Simulation summary

When Sn_{Hf} in monoclinic hafnium dioxide (electrically neutral) is calculated with r²SCAN, the Sn–O distance (4th nearest O atom) is 2.12 angstrom, the bond-stretching force constant k between Sn and its 4th closest O atom is 4.7 eV/Å², the Sn–O distance (5th nearest O atom) is 2.14 angstrom, the bond-stretching force constant k between Sn and its 5th closest O atom is 4.0 eV/Å², the Sn–O distance (6th nearest O atom) is 2.19 angstrom and the bond-stretching force constant k between Sn and its 6th closest O atom is 1.7 eV/Å². We ran r²SCAN on B2 Ni1 Ta1 in Pnma, #62 (r2SCAN-relaxed structure, b < a < c) and found that its G/A (ballistic) across (001) is 0.190 ×10¹⁵ S/m², its G/A (ballistic) across (100) is 0.441 ×10¹⁵ S/m², its G/A (ballistic) across (010) is 0.365 ×10¹⁵ S/m², its G/A (ballistic) across (110) is 0.357 ×10¹⁵ S/m², its G/A (ballistic) across (101) is 0.376 ×10¹⁵ S/m² and its G/A (ballistic) across (011) is 0.348 ×10¹⁵ S/m². When the gas-phase dissociative ionization e⁻ + PCl2(SMe) → PCl2 + SMe⁺ + 2 e⁻ is calculated with CCSD(T)//ωB97X-D3(BJ) (remark: not checked against measurements), the minimum energy thermochemically required for the reaction at 0 K is 11.88 eV. We ran PBEsol on rescaled r²SCAN geometries on a free-standing 1.18 nm thick (111) film of Al3Sc in Pm-3m (5 atomic layers, with 3.5 Cl atoms/nm² adsorbed in an ordered layer on the top face) and found that its DOS(E_F) normalised by the number of atoms in the conductor is 0.451 states/(eV atom). We ran PBEsol + Landauer transport on P at the Σ7 (321)[-111] symmetric tilt grain boundary in bcc W (interstitial, 1.06 solute atoms per nm²) (remark: the same calculation in r2SCAN missed its lab check on pure metals' clean boundaries; may not be converged) and found that its solute contribution to the specific grain boundary resistance is 0.090 fΩ m², its areal resistance is 1.19 fΩ m², its mean electron reflection probability is 52.1 % and its Landauer conductance per unit area is 0.4377 ×10¹⁵ S/m². We ran r²SCAN+rVV10 on one Sn atom on free-standing pristine monolayer 1H-WSe2 (where it lands) (remark: this method missed its lab check) and found that its normal distance to the central plane of the 2D layer is 4.33 angstrom. We ran r²SCAN on HSE06 geometries on V_{O}-Cl_{O} in monoclinic zirconium oxide in P2_1/c, #14 (charge -2, spin 1/2, on the O site with 4 Zr at a mean 2.21 Å and the O site with 3 Zr at a mean 2.09 Å, about C1 symmetry, nucleus: Zr with 6 O at 2.10 to 2.30 Å, with the most spin) (remark: hardly checked against measurements for such a metal; the orbital term is left out, and may be large; the isotropic part lacks core polarization; in a test radical the isotropic part was over 25% off the all-electron value) and found that its axial hyperfine parameter b of ⁹¹Zr (defined by A∥ = a + 2b) is 5.59 MHz. When an O atom (bonded to 1 In and 2 Ga; to 1 In and 3 Ga without the defect; 3.03 Å from the defect) at interstitial H (charge -1; as a hydroxyl; nearest metals In at 2.6 Å, Ga at 2.7 Å, In at 2.8 Å, In at 2.9 Å and In at 2.9 Å) in amorphous In-Ga-Zn oxide (In:Ga:Zn = 2:2:1) is calculated with r²SCAN (remark: such values missed their lab check; a learned potential made the glass; the structure isn't a minimum in HSE06; metals trap two of the electrons, and in HSE06 such forms are almost never as stable as charge +1; includes a lasting rearrangement of the glass), the ¹⁷O quadrupole coupling C_Q (eQV_zz/h) is 3.91 MHz and the quadrupolar asymmetry parameter η_Q is 0.70. When the gas-phase dissociative ionization e⁻ + MnOF2 → MnF2 + O⁺ + 2 e⁻ is calculated with r²SCAN-D4//ωB97X-D3(BJ) (remark: not checked against measurements; the double hybrid and the other functionals disagree), the minimum energy thermochemically required for the reaction at 0 K is 17.21 eV. When Sn on As's site in alpha-As2Te3 in C2/m (on the 4i site with 6 Te neighbours at a mean 2.87 Å) is calculated with r²SCAN+rVV10 with HSE06 band edges (remark: a charge may not be stable; this method missed its lab check on levels), the ZPL (h⁺ capture at q = -1) is 0.49 eV, the reorganisation energy λ for hole capture by a centre of charge -1 is 0.09 eV and the PL FWHM (300 K, hole capture, initial charge -1) is 0.16 eV. We ran RPBE//r²SCAN+rVV10 on an inhibitor layer of hexamethyldisilazane (bound by SiMe3(NHSiMe3) → SiC3H10N* + SiC3H9*) on bare Mo(110) (1.54 nm² cell) (remark: r2SCAN+rVV10 missed its lab check on layers' densities and losses) and found that its mean reaction energy of the molecules added between 0 and 0.7 per nm² is -0.23 eV, its mean reaction energy of the molecules added between 0.7 and 1.3 per nm² is 0.05 eV and its mean reaction energy of the molecules added between 1.3 and 2 per nm² is 5.04 eV. We ran HSE06 on r²SCAN geometries on an O atom (bonded to 1 Ga and 2 Zn; 2.97 Å from the defect) at an O vacancy (charge 0; the missing O was bonded to 2 Ga and 1 Zn; nearest metals Zn at 1.6 Å, Ga at 1.8 Å, Ga at 1.8 Å, Zn at 3.2 Å and In at 3.4 Å) in a-InGaZnO4 (cooling rate 270 K/ps) (remark: such values missed their lab check; a learned potential made the glass) and found that its ¹⁷O quadrupole coupling C_Q (eQV_zz/h) is 5.41 MHz. We ran CCSD(T)//PBE0-D3(BJ) on the gas-phase reaction Ti(NMe2)4 + H2 → TiH(NMe2)3 + HNMe2 (remark: not checked against measurements) and found that its ΔH_rxn at 298 K is 94.9 kJ mol⁻¹. We ran LAK on r²SCAN geometries on a Ga atom (neighbours O at 1.85, 1.91 and 1.92 Å; nearest metal Zn at 2.86 Å; 1.63 Å from the defect) with the most spin in its sphere at an O vacancy (charge +1; the missing O was bonded to 3 Ga; nearest metals Ga at 1.6 Å, Ga at 2.7 Å, Ga at 2.8 Å, Ga at 3.1 Å and Ga at 3.4 Å) in amorphous ternary oxide containing gallium and zinc in a mole ratio of 5 to 1 (remark: a learned potential made the glass; this form is never the stable one in HSE06) and found that its s-orbital spin population in the atom's PAW sphere is 0.203 electrons, its n_p↑ − n_p↓ within the atomic PAW sphere is 0.131 electrons and its d contribution to the atomic spin moment inside the PAW sphere is -0.004 electrons. When an In atom (bonded to 5 O; 3.19 Å from the defect) at interstitial H (charge -1; as H on metal; nearest metals In at 1.9 Å, In at 1.9 Å, Zn at 2.7 Å, In at 3.2 Å and In at 3.3 Å) in amorphous multicomponent oxide with In, Ga and Zn cations in a mole ratio of 3:2:1 is calculated with r²SCAN (remark: such values missed their lab check, which had only other elements; a learned potential made the glass; usually not the lowest form at this charge), the ¹¹⁵In nuclear quadrupole coupling constant (C_Q) is 176 MHz and the quadrupolar asymmetry parameter η_Q is 0.69. When P_{i} in 3C-carborundum (net charge +5 e) is calculated with GGA-PBEsol, the on-site force constant of P along the softest direction is 17.9 eV/Å², the intermediate principal value of the onsite force-constant tensor Φ_ii of the phosphorus atom is 31.7 eV/Å² and the maximum principal value of the onsite force-constant tensor Φ_ii of the phosphorus atom is 34.8 eV/Å².